{"compound": "a-InGaZnO (In:Ga:Zn = 2:3:1)", "system": "Ga atom (bonded to 5 O; 2.99 Å from the defect) at interstitial H (charge -1; as a hydroxyl; nearest metals Ga at 2.4 Å, Zn at 2.6 Å, In at 2.8 Å, Ga at 3.0 Å and Ga at 3.1 Å)", "method": "r2SCAN", "remark": "not checked against measurements; a learned potential made the glass; metals trap two of the electrons, and in HSE06 such forms are almost never as stable as charge +1; includes a lasting rearrangement of the glass; without the cell's charged background, about 0.2 eV higher per unit of positive charge; with the core hole its sign may differ", "Ga 1s XPS binding energy shift (initial-state approximation) referenced to the mean of all Ga sites in the defect-free film [eV]": -0.07, "initial-state Ga 1s core-level binding energy shift relative to the same atom in the defect-free structure [eV]": 0.00}
{"compound": "a-InGaO (In:Ga = 2:1)", "system": "Ga atom (neighbours O at 1.83, 1.88, 1.89 and 1.89 Å; nearest metal Ga at 3.10 Å; 1.94 Å from the defect) at an O vacancy (charge +2; the missing O was bonded to 2 In and 1 Ga; nearest metals Ga at 1.9 Å, In at 2.5 Å, In at 2.8 Å, In at 3.2 Å and In at 3.6 Å)", "method": "r2SCAN", "remark": "not checked against measurements; a learned potential made the glass; includes a lasting rearrangement of the glass; without the cell's charged background, about 0.2 eV higher per unit of positive charge; with the core hole its sign may differ", "Ga 1s XPS binding energy shift (initial-state approximation) referenced to the mean of all Ga sites in the defect-free film [eV]": 0.16, "initial-state Ga 1s core-level binding energy shift relative to the same atom in the defect-free structure [eV]": 0.52}
{"compound": "amorphous In-Ga oxide (In:Ga = 1:2)", "system": "Ga atom (bonded to 4 O; 3.55 Å from the defect) at an O vacancy (charge 0; the missing O was bonded to 3 Ga; nearest metals Ga at 1.5 Å, In at 2.2 Å, Ga at 2.8 Å, Ga at 2.9 Å and Ga at 3.4 Å)", "method": "r2SCAN", "remark": "not checked against measurements; a learned potential made the glass; with the core hole its sign may differ", "Ga 1s XPS binding energy shift (initial-state approximation) referenced to the mean of all Ga sites in the defect-free film [eV]": 0.16, "initial-state Ga 1s core-level binding energy shift relative to the same atom in the defect-free structure [eV]": 0.02}
{"compound": "Ga2O3 in the amorphous phase", "system": "Ga atom (neighbours O at 1.79, 1.83, 1.86 and 1.94 Å; nearest metal Ga at 2.89 Å; 1.94 Å from the defect) at an O vacancy (charge +2; the missing O was bonded to 3 Ga; nearest metals Ga at 1.9 Å, Ga at 2.1 Å, Ga at 2.4 Å, Ga at 3.5 Å and Ga at 3.5 Å)", "method": "r2SCAN", "remark": "not checked against measurements; a learned potential made the glass; without the cell's charged background, about 0.2 eV higher per unit of positive charge; with the core hole its sign may differ", "Ga 1s XPS binding energy shift (initial-state approximation) referenced to the mean of all Ga sites in the defect-free film [eV]": -0.03, "initial-state Ga 1s core-level binding energy shift relative to the same atom in the defect-free structure [eV]": 0.66}